Calculated properties

Sn$_2$Ge$_7$Si$_7$ (space group Pm), Pb$_{Sn}$ center (next to 3 Ge and 1 Si), 1 in 4 | rMS-RPBEl (remark: doubtful: it includes the strain energy of another functional's geometry) | energy of substitution: 0.69 eV
Hf$_2$TiSSe$_5$ (space group P3m1), As$_{S}$ center, 1 in 4 | rVV10 | energy of substitution: 2.52 eV